Calculated properties

S2 Se2 Te1 Zn5 (I-4m2), (100) surface plane, 4.0-Å-thick slab; PBE+D3(BJ) (remark: doubtful: it includes the strain energy of another functional's geometry); surface energy: 0.46 J/m²
molybdenum tetraphosphide (C2/c), (001) surface plane, 10.8-Å-thick slab; DFT-PBE (remark: doubtful: it includes the strain energy of another functional's geometry); surface energy: 0.95 J/m²
ScGaN2 (R-3m), (10-10) surface, 3.6 Å film; DFT (LDA) (remark: doubtful: it includes the strain energy of another functional's geometry); surface energy: 1.98 J/m²
AlH3 (R-3c), (11-20) surface, 6.7 Å film; r2SCAN+D3(BJ) (remark: doubtful: it includes the strain energy of another functional's geometry); surface energy: 0.79 J/m²